r²SCAN with HSE06 band edges predicts that TiSi2 on AlAs(110) (remark: this method failed a lab check: a barrier's change between two contacts on one III–V crystal; this method failed a lab check: a barrier's change between two nitrides or other such compounds on Si or Ge) has an electron barrier height of 0.88 eV and a hole barrier height of 1.12 eV.

r²SCAN with HSE06 band edges gives Zr3Si2/Si(001), with Ga segregation (remark: this method failed its lab check) an electron barrier height of 0.26 eV and a hole barrier height of 0.85 eV.

r²SCAN with HSE06 band edges predicts that a Pt3Zr/amorphous ZrO2 gate stack (remark: a learned potential made the glass; doubtful) has a hole barrier height of 3.358 eV.

r²SCAN+rVV10 predicts that Pt(100) deposited on HgCdTe2(001) [zincblende (100)] (remark: this method failed a lab check: work of separation) has an ideal work of separation of 2.29 J m⁻².

r²SCAN+rVV10 predicts that BaZrO3(100) deposited on cubic NbN(100) (remark: it rests on a soft mode; this method missed its lab check) has a static relative permittivity of the film normal to the interface of 48.9.

r²SCAN+rVV10 gives Na3Sb(10-10) deposited on SrCaSi(001) an ideal work of separation of 0.62 J m⁻², a closest atomic contact across the interface of 3.03 Å and an interface dipole of -0.34 eV.

r²SCAN+rVV10 gives As2Te3(001) deposited on In4Sn3O12(001) an ideal work of separation of 0.65 J m⁻², a closest atomic contact across the interface of 1.79 Å and an interface dipole of -0.42 eV.

r²SCAN+rVV10 with HSE06 band edges predicts that SiO2(101) [P41212] covered by ilmenite-type CaSnO3(0001) has a valence band step from the substrate to the film of 3.39 eV and a conduction band step from the substrate to the film of 0.64 eV.